DFT results

| Crystal | System | Theory | Remark | Result |
|---|---|---|---|---|
| interstitially dissolved B at the Σ5 (310)[001] symmetric tilt GB of fcc Cu | B at one atom per 0.20 nm² of GB, loading along the GB normal at 0 K, no Poisson relaxation, 40-site bicrystal cell, narrowest dimension 3.6 Å, GB separation 12 Å, strain from clean bicrystal length L_0, σ > 0 in tension | RPBE | - | normal stress at 18% strain 14.3 GPa; normal stress at 18.75% strain 14.3 GPa |
| Σ5 (210)[001] symmetric tilt grain boundary in L12 Al3Sc | uniaxial strain along the GB normal at 0 K with no lateral strain, 56-site bicrystal supercell, shortest dimension 4.1 Å, 13 Å between GBs, E_cut = 450 eV, zero strain at the clean bicrystal length, positive in tension | RPBE | - | normal stress at 16.5% strain 11.4 GPa; normal stress at 17.25% strain 11.4 GPa |
| defect-free fcc Au | stretched perpendicular to the (111) plane at 0 K, zero lateral and shear strain, smallest unit cell, which cannot slip, positive values tensile | RPBE | - | normal stress at 15.75% strain 9.9 GPa; normal stress at 16.5% strain 9.8 GPa; normal stress at 18% strain 9.6 GPa; normal stress at 21% strain 8.8 GPa; normal stress at 24% strain 7.1 GPa |
| the (11-21)[1-100] symmetric tilt grain boundary in hcp Ti | pulled along its normal at 0 K with the lateral lattice held, 36-site bicrystal 5.1 Å across at its narrowest with boundaries 13 Å apart, 520 eV cutoff, strain counted from the clean bicrystal's length, tension positive | DFT (r2SCAN) | a lower structure of the boundary may exist; the cell's two boundaries interact | normal stress at 0% strain 0.0 GPa; normal stress at 3% strain 4.8 GPa; normal stress at 6% strain 8.5 GPa; normal stress at 9% strain 11.6 GPa; normal stress at 12% strain 14.1 GPa; normal stress at 15% strain 15.8 GPa |